DFT results

Mg2CdHg4Te7 (Cm) | B3LYP | theoretical max. energy gap near E<sub>F</sub> 0.807 eV | theoretical E<sub>LUMO</sub> − E<sub>HOMO</sub> 0.807 eV
Ba<sub>2</sub>Au<sub>3</sub>Zn<sub>4</sub>Sn (C222), Cd<sub>Zn</sub> (site 2 of 3), 1 out of 12 | HSE06 hybrid DFT | N(E) within ~0.4 eV of E<sub>F</sub> 0.422 states/eV per atom
La<sub>2</sub>Rh<sub>3</sub>AuGa<sub>4</sub> (P-4m2), neutral H<sub>i</sub>, 30-atom supercell, referenced to the pure elements | r2SCAN+SOC (remark: doubtful: it includes the strain energy of another functional's geometry) | energy of formation 0.0 eV
Ni<sub>5</sub>AuAgIn<sub>5</sub> (Cm), Pt<sub>Ni</sub> (site 1 of 3), 1 out of 15 | TM | N(E) within ~0.4 eV of E<sub>F</sub> 0.489 states/eV per atom